DFT results

At the the filling of voids (r2SCAN) level, Cu2RhIrRe2S8 [#121] (element: H) shows a number of H atoms inserted per formula unit of 1.